Task: estimate the DFT (LDA) result for Ge3N4 [P31c].
Answer: ΔE$_f$ -0.3 eV per atom
Experimentally, Ge3N4 (phase not stated) has a formation enthalpy of -0.0917 eV/atom (298 K).

Q: What does DFT (LDA) give for TaPt$_2$Si$_3$ [Pmc2$_1$]?
A: The ΔE$_f$ is -0.7 eV per atom.

Task: estimate the MACE-MPA-0 (machine-learned potential) result for CrTiSiN [R3m].
Answer: ΔE$_f$ -0.7 eV per atom

Task: estimate the DFT-PBE result for ZrMnSn [P-62m].
Answer: ΔE$_f$ -0.3 eV per atom

Q: What does r²SCAN+D3(BJ) give for InGaS$_2$ [P3m1]?
A: The ΔE$_f$ is -0.8 eV per atom.

Q: What does rev-vdW-DF2 give for Zr3S2Se2Te2 [C2/m]?
A: The ΔE$_f$ is -1.3 eV per atom.

Task: estimate the PET-OMat-S (machine-learned potential) result for BaCa7Zn4S12 [Pm].
Answer: ΔE$_f$ -1.6 eV per atom

Task: estimate the DFT-PBE result for Ru$_2$Rh [C2/c] (remark: doubtful: it includes the strain energy of another functional's geometry).
Answer: ΔE$_f$ 0.0 eV per atom

Task: estimate the DFT-PBEsol result for MgCdB$_2$C$_2$ [Pmm2].
Answer: ΔE$_f$ 0.3 eV per atom

Q: What does optB88-vdW give for anatase IrO$_2$?
A: The ΔE$_f$ is -0.8 eV per atom.
Measurements on IrO2 (tetragonal, P42/mnm) find a formation enthalpy of -242 kJ/mol.

Q: What does AM05 give for Y2HfGeO7 [Cm] (remark: doubtful: it includes the strain energy of another functional's geometry)?
A: The ΔE$_f$ is -3.1 eV per atom.

Task: estimate the DFT-r2SCAN result for Al4N3Sb [P3m1] (remark: doubtful: it includes the strain energy of another functional's geometry).
Answer: ΔE$_f$ -0.8 eV per atom